DFT results

Experimentally, InP (F-43m) has a defect level above the valence band of 0.56 eV (for Cr, donor, substitutional, temperature-dependent Hall effect). With hybrid DFT (HSE06), we obtain for a chromium atom occupying an indium lattice site in zinc-blende indium(III) phosphide (lowest formation energy configuration for each q) a (+/0) level relative to the valence band maximum of 0.23 eV, a d(E_T − E_V)/dp, +1/0 level of 3 meV/GPa and a pressure coefficient of the energy separation from the (+1/0) level up to the CBM of 85 meV/GPa.